First-principles data

BEEF-vdW gives the (100) surface of ZrPd2Al5 (I4/mmm) (4.1 Å film) (remark: doubtful: it includes the strain energy of another functional's geometry) a γ_surf of 1.7 J/m².

PBEsol predicts that wolframite-type GaTaO4 (P2/c) (remark: without LO-TO splitting) has a top zone-centre optical mode of 821 cm^-1.